Computed values

At the DFT (r2SCAN) level, Eu₂InN [Cmcm] shows a largest site-resolved magnetic moment of 6.59 Bohr magnetons, a net magnetization of 0.00 T, an absolute DOS spin polarization at E_F of 0.0 % and an energy of the lowest non-ferromagnetic order relative to the ferromagnetic state of -7 meV per magnetic atom. According to r2SCAN+U, NaCaFeF₆ [P312] has a calculated band gap of 4.12 eV. According to DFT (r2SCAN), LiAgF₃ [Pnma] has a ρ_calc of 4.35 g/cm3, an energy above the convex hull of competing phases of 66 meV/atom and an E_coh of 3.42 eV/atom. At the DFT (r2SCAN) level, epsilon-tetramanganese nitride shows a net magnetization of 1.16 Bohr magnetons per atom. In the lab, Mn4N (Pm-3m) shows a saturation moment per atom of 0.2 μB (0 K). According to r2SCAN+rVV10, H₂TeO₄ (metatelluric acid) [P2₁] has a ρ_calc of 4.96 g/cm3, an energy above the convex hull of competing phases of 6 meV/atom and an E_coh of 3.70 eV/atom. At the DFT (r2SCAN) level, LuFe₂B₂ [I4/mmm] shows a calculated band gap of 0.00 eV. According to DFT (r2SCAN), BaS₂ (barium disulfide) [C2/c] has a net magnetization of 0.00 Bohr magnetons per atom. At the DFT (r2SCAN) level, LaThN2I [Cmcm] shows a ρ_calc of 7.08 g/cm3, an energy above the convex hull of competing phases of -71 meV/atom and an E_coh of 6.04 eV/atom. At the DFT (r2SCAN) level, Ca₉Ag₂Al₇ [Pmmm] shows a ρ_calc of 2.30 g/cm3, an E_coh of 2.93 eV/atom and a DOS(E_F) of 0.574 per eV per atom. At the DFT (r2SCAN) level, YCuGa [P6₃/mmc] shows a modulus of elasticity in shear of 51 GPa and a Young's modulus of 129 GPa. At the DFT (r2SCAN) level, CsTl₃Cl₄ [Im3̄m] shows a r2SCAN electronic dielectric constant of 4.39. According to DFT (r2SCAN), LuY₂H₄ [P3̄m1] has a largest site-resolved magnetic moment of 0.12 Bohr magnetons, a net magnetization of 0.14 T, an absolute DOS spin polarization at E_F of 45 % and an energy of the lowest non-ferromagnetic order relative to the ferromagnetic state of 70 meV per magnetic atom. At the DFT (PBE) level, HfNi₂Be₃ [P6/mmm] (without spin polarization) shows a calculated band gap of 0.00 eV. At the DFT (r2SCAN) level, Ce3B12N2 [I4/mmm] shows a net magnetization of 0.16 Bohr magnetons per atom. At the r2SCAN+rVV10 level, CdIn₂S₄ (cadmium thioindate) [I4̄] shows a ρ_calc of 4.38 g/cm3, an energy above the convex hull of competing phases of 59 meV/atom and an E_coh of 3.46 eV/atom. Experiment gives CdIn2S4 (cadmoindite, Fd-3m) a density of 4.85 g/cm³ (given as specific gravity). At the r2SCAN+U level, LiV₂O₅ [P2₁/m] shows a ρ_calc of 3.55 g/cm3 and an energy above the convex hull of competing phases of 44 meV/atom. At the a learned potential, which relaxed it where DFT didn't level, Y₂Pd₃Ge [P6₃/mmc] shows a relaxed volume (MLIP only) of 18.15 Å^3/atom, a MLIP formation energy of the MLIP-relaxed structure of -0.923 eV/atom and a ΔE_hull from MLFF-only structural relaxation of 97 meV/atom. At the hybrid DFT (HSE06) level, Mg2NBr [R-3m] shows a calculated band gap of 3.29 eV. According to DFT (PBE), TlHg₂InTe₄ [I4̄2m] has a net magnetization of 0.00 Bohr magnetons per atom. According to DFT (r2SCAN), TbCuS₂ [P2₁/c] (remark: 4f moments left out) has a net magnetization of 0.00 Bohr magnetons per atom. According to DFT (r2SCAN), ordered Cs₀.₅Rb₀.₅CuO [Immm] has a mean atomic volume of 23.2 Å^3/atom. At the DFT (r2SCAN) level, NiMn₂Cr₂O₈ [Imm2] shows a ρ_calc of 4.82 g/cm3, an energy above the convex hull of competing phases of 72 meV/atom and an E_coh of 5.14 eV/atom. At the hybrid DFT (HSE06) level, PbLu₂TiO₆ [P2₁/m] shows a calculated min. direct gap of 3.82 eV. At the DFT (r2SCAN) level, NaNbB₃H [Cmcm] shows a net magnetization of 0.00 Bohr magnetons per atom.